the reaction Si2H6* → 2 SiH3* on Co/Si-terminated CoSi(100) / harmonic transition-state theory on optB88-vdW//rev-vdW-DF2 (remark: the same calculation in rev-vdW-DF2 missed its lab check on barriers; it probably has a faster way to split) / log10 kf(200 °C) in s⁻¹: 7.0 / log10 kf(300 °C) in s⁻¹: 7.9 / log10 kf(400 °C) in s⁻¹: 8.5 / lg(k_rev/s⁻¹) at 300 °C, site-normalised, unit coverages: 7.4 / log10 of the reactive sticking coefficient at 300 °C: 0.0
Ru(0001) slab with an ordered (2×2) overlayer of O adatoms in threefold hcp positions (¼ monolayer), surface O atom (bonded to Ru, and to C of the adsorbate; 1.0 Å above the adsorbate-free surface's top heavy atom) beside reacted hexafluorobutadiene (split into F (on Ru) and C4F5 (on O and Ru)), areal coverage of 0.99 per square nanometer / RPBE ΔSCF on r2SCAN+rVV10 geometries (remark: its lab check passed, but had no case like this; other products may be lower) / O 1s BE (vs. EF, one-point calibration to experiment): 531.77 eV
amorphous In-Ga-Zn-O (In:Ga:Zn = 1:3:6), O atom (neighbours Ga at 1.82 Å (which has 4 O), Zn at 1.95 Å (4 O), Zn at 1.99 Å (4 O); 2.77 Å from the defect) at an O vacancy (charge +2; the missing O was bonded to 1 In, 2 Ga and 1 Zn; nearest metals Zn at 2.3 Å, In at 2.6 Å, Ga at 2.8 Å, Ga at 2.9 Å and Ga at 3.1 Å) / LAK with a full core hole on r2SCAN geometries (remark: such values missed their lab check; a learned potential made the glass) / O K-edge XAS onset shift vs. the same atom in the defect-free structure: -0.46 eV / ΔE_centroid (O K-edge XAS, relative to the same atom without the defect): -0.40 eV
a Si vacancy near the interface of SiO2 on Si(110), 1.0 Å into the Si from interface 1, at a site bonded to 1 O + 3 Si / HISS (remark: one site in one model; includes a wider rearrangement of the stack; the same calculation in HSE06 missed its lab check) / +1/0 CTL with respect to the VBM of Si: 0.39 eV / 0/-1 CTL with respect to the VBM of Si: 1.30 eV
alpha-cristobalite SiO2 (101) surface carrying 4.9 × 10¹⁴ single silanols/cm², band of the Si-O stretch of OH bonded to Si (mixed with the bend of OH bonded to Si; motion of the slab's own bonds; 5 modes per cell) at the reacting site before the step O-H* + HfBr4 → O-HfBr3* + HBr, cell covering 1.6 square nanometres / r2SCAN+rVV10 / average length of the stretching bonds: 1.630 Å / axial component of the bond's Cartesian interatomic force constant: 26.3 eV/Å² / contribution of the assigned motion to the band: 50 %
Pt(111)/w-Al0.67Sc0.33N(0001)/Pt(111) capacitor in short circuit, 8 cation layers thick, ordered alloy with zigzag minority-cation chains, fcc Pt strained to match the film, abrupt interfaces, single domain, layers numbered from the interface the polarization points away from / r2SCAN+rVV10 (remark: not checked against measurements) / out-of-plane polar shift between the cation and anion sublattices at cation layer 7: 0.51 Å / out-of-plane polar shift between the cation and anion sublattices at cation layer 8: 0.56 Å
atomic Cl adsorbed on Mo(110) precovered with 14.3 Si per nm², 1.12 nm² cell / rev-vdW-DF2 / d(Cl_ads–Si_surf), shortest: 2.10 Å
amorphous In3GaZn2O8 capped with amorphous Al2O3, O atom (bonded to 2 Ga at 1.79 to 2.01 Å and 1 Zn at 1.95 Å; 3.5 Å from the defect's centre; 1.5 Å into the amorphous In3GaZn2O8 from the interface) at an O vacancy (charge +2; 0.1 Å into the amorphous In3GaZn2O8 from the interface) in a stack / HSE (remark: one small model of the interface; includes a wider rearrangement of the stack; atoms move off their sites) / IAO-derived net atomic charge q(O) in the ground state: -0.91 e